Simulation summary

Compound  Case  Functional  Remark  Result
pristine Cu(111) compared with an amorphous Si3N4 surface carrying 4.3 NH2 and 4.3 NH groups per nm²  initial uptake of tetrakis(tert-butoxo)hafnium after the inhibitor aniline (100 Pa; a full layer wherever it stays), P_prec = 10 Pa  transition-state theory on rev-vdW-DF2//r2SCAN+rVV10 (no better than guessing on published processes)  this method missed its lab check on sticking probabilities; first steps on ideal surfaces, not a film's selectivity; one patch of a glass that a learned potential made; the slab has a lower form; this approach missed its lab check on selectivity; uptake on Cu(111) is rough  log10 of the ratio of the uptake rate on Cu(111) to that on Si3N4 at 150 °C -2.0
electron-attachment-induced ligand dissociation of gaseous SiH2(thf) into SiH2⁻ and THF  thf: tetrahydrofuran  r2SCAN-D4//ωB97X-D3(BJ)  not checked against measurements  thermodynamic threshold energy at 0 K -0.34 eV
baddeleyite (ZrO2)  substitutional K impurity at the Zr site  G₀W₀@r2SCAN + r2SCAN relaxation energies  a charge may not be stable; the host's gap may be too narrow; the carriers probably lie mostly on the host's atoms; not converged with the cell's size; not checked against measurements  transition level ε(0/−1) measured from the VBM 0.93 eV
gas-phase reaction GaH3(C2H4) → GaH3 + C2H4  -  a collision-limit estimate on ωB97M(2)//PBE0-D3(BJ)  not checked against measurements; a ligand is only loosely held  log10 of the upper limit to the high-pressure-limit rate constant (s⁻¹) at 200 °C 12.2; log10 of the upper limit to the high-pressure-limit rate constant (s⁻¹) at 300 °C 12.8
amorphous HfO2 with 6.7 OH per nm²  H2 adsorbed on a full inhibitor layer of acetylacetone (enol) (bound by Hacac + OH* → C5H7O2* + H2O; 3.3 per nm²), 1.19 nm² cell, gas at 10 Pa  transition-state theory on ωB97M-V//r2SCAN+rVV10  r2SCAN+rVV10 missed its lab check on layers' densities and losses; one patch of a glass that a learned potential made  log10 θeq of the intact molecule at 250 °C, neglecting reactions -7.7
gaseous WCl5(OH2)  name: aquapentachlorotungsten  ωB97X-D3(BJ)  -  shortest W–Cl bond length (central atom to ligand) 2.233 Å; longest center-to-ligand W–Cl distance 2.317 Å; distance between W and O 2.256 Å; minimum bond angle θ(Cl–W–Cl) 89 °; maximum Cl–W–Cl valence angle 171 °; smallest Cl–W–O bond angle 80 °
Ru(0001), with a full layer of H in fcc hollows  O atom (in HO4Ru; bonded to H and Ru) of reacted RuO4 (turned into HO4Ru (with H from the slab, on Ru)), coverage 0.99 per nm²  r2SCAN on r2SCAN+rVV10 geometries  other products may be lower  atoms-in-molecules (AIM) charge on O in the ground state -0.97 e; Bader charge of O with the core hole (hole charge included) -0.71 e; core-hole-induced increase in the adsorbate's Bader electron count (overestimates CT) 0.72
antipolar o-HfO2 (Pbca) with Si substituted at 6.25% of the cation sites  film constrained in plane to the (111) net of the polar phase, biaxially strained by +3%, own lowest-energy orientation, alloy modeled by one Hf30Si2O64 SQS  r2SCAN+rVV10  -  ECN(Si) 4.3; average bond length of Si 1.727 Å; ECN(Hf) 6.6; average bond length of Hf 2.148 Å; ECN(O) 3.1; average bond length of O 2.096 Å
Br atom elimination from FeBr(CO)3 upon gas-phase electron capture to leave the Fe(CO)3⁻ anion  -  ωB97M-V//ωB97X-D3(BJ)  not checked against measurements; a ground state's spin is unsure  thermodynamic threshold energy at 0 K 1.71 eV
TiCl4 on GaAs(110) with every top Ga capped by one OH and every top As capped by one H  adsorbed as the whole molecule, 0.74 per square nanometre  r2SCAN+rVV10  the surface is metastable, as it has a lower form; at best metastable, as a reacted form is lower in r2SCAN+rVV10  Q_Bader(adsorbate), net -0.13 e; vacuum level shift upon adsorption 0.71 eV
amorphous In-Ga-Zn oxide (In:Ga:Zn = 3:1:1)  O atom (bonded to 1 In, 1 Ga and 1 Zn; 3.30 Å from the defect) at interstitial H (charge +1; as a hydroxyl; nearest metals Ga at 2.4 Å, Zn at 2.7 Å, Zn at 2.8 Å, Zn at 2.9 Å and Ga at 3.0 Å)  r²SCAN  not checked against measurements; a learned potential made the glass; without the cell's charged background, about 0.2 eV higher per unit of positive charge; with the core hole its sign may differ  initial-state O 1s binding energy relative to the average for oxygen in the defect-free film 0.18 eV; initial-state O 1s core-level binding energy shift relative to the same atom in the defect-free structure 0.20 eV
third transition state in the aqueous cleavage of the Si-N bond of Si(NH2)3-NHSi(CH3)3 (a cluster model of SiCN) by water (helped by H3PO4)  3 further explicit waters, etchant at 1 mol/L, associative path; at this point: H transfer  ωB97M-V/SMD//B3LYP-D4  -  Wiberg bond index of the Si–N bond to the leaving group 0.83; partial charge on the central Si from IAO population analysis 1.75 e; IAO partial charge of the leaving nitrogen atom -1.16 e